compound & space group & system & functional & result \\
\hline
Zn2SiTe4 & I-42m & - & r²SCAN & r2SCAN-BTE phonon thermal conductivity at 300 K, maximised over all directions 6.91 W/m·K \\
scandium zirconium oxide (Sc2ZrO5) & Cmcm, #63 & - & r²SCAN & r2SCAN-BTE phonon thermal conductivity at 300 K, maximised over all directions 14.49 W/m·K \\
rubidium lead oxide (Rb2PbO3) & Cmc21, #36 & - & r²SCAN & r2SCAN-BTE phonon thermal conductivity at 300 K, maximised over all directions 1.67 W/m·K; lattice thermal conductivity enhancement on isotopic purification at 300 K (r2SCAN) 0.18 % \\
Cu2InBSe4 & I-4, #82 & - & r2SCAN+rVV10 & r2SCAN-BTE phonon thermal conductivity at 300 K, maximised over all directions 3.74 W/m·K \\
Mg2CdSe3 & Cc & - & r2SCAN+rVV10 & r2SCAN-BTE phonon thermal conductivity at 300 K, maximised over all directions 5.75 W/m·K \\
Ge2SiS6 & C2/c, #15 & - & r2SCAN+rVV10 & r2SCAN-BTE phonon thermal conductivity at 300 K, maximised over all directions 2.20 W/m·K \\
Sc2OSe2 & C2/m, #12 & - & r²SCAN & r2SCAN-BTE phonon thermal conductivity at 300 K, maximised over all directions 10.74 W/m·K \\
Y3Sb5O12 & I-43m, #217 & - & r²SCAN & r2SCAN-BTE phonon thermal conductivity at 300 K, maximised over all directions 1.67 W/m·K \\
ternary skutterudite Rh2Ge3S3 & R-3, #148 & - & r²SCAN & r2SCAN-BTE phonon thermal conductivity at 300 K, maximised over all directions 12.64 W/m·K \\
olivine-type calcium thiosilicate & - & - & r²SCAN & r2SCAN-BTE phonon thermal conductivity at 300 K, maximised over all directions 5.12 W/m·K \\
CaGaO(BO3) & Ccc2, #37 & - & r²SCAN & r2SCAN-BTE phonon thermal conductivity at 300 K, maximised over all directions 4.07 W/m·K \\
PbSb2Te4 & R-3m, #166 & - & r2SCAN+rVV10 & r2SCAN-BTE phonon thermal conductivity at 300 K, maximised over all directions 1.31 W/m·K \\
lithium magnesium aluminum fluoride (LiMgAlF6) & P321, #150 & - & r2SCAN+rVV10 & r2SCAN-BTE phonon thermal conductivity at 300 K, maximised over all directions 6.28 W/m·K \\
α-scandium oxide hydroxide & Pnma, #62 & - & r²SCAN & r2SCAN-BTE phonon thermal conductivity at 300 K, maximised over all directions 26.32 W/m·K \\
calcium mercury oxide (CaHgO2) & R-3m, #166 & - & r²SCAN & r2SCAN-BTE phonon thermal conductivity at 300 K, maximised over all directions 21.53 W/m·K \\
Cu2MgGeTe4 & I-4, #82 & temperature: 300 & r2SCAN+rVV10 & r2SCAN-BTE phonon thermal conductivity at 300 K, maximised over all directions 5.59 W/m·K; isotope-pure κph at T = 300 K, averaged over directions (BTE, r2SCAN) 5.55 W/m·K; four-phonon contribution to the total scattering rate of heat-carrying phonons at 300 K (BTE, r2SCAN) 17.0 %; phonon MFP at 50% of cumulative κL at 300 K from the Boltzmann transport equation with r2SCAN 101.0 nm; phononic thermal conductivity κph parallel to the crystallographic a axis at 300 K from the BTE at the r2SCAN level 5.59 W/m·K; BTE-calculated b-direction phonon thermal conductivity κph at 300 K in r2SCAN 5.59 W/m·K \\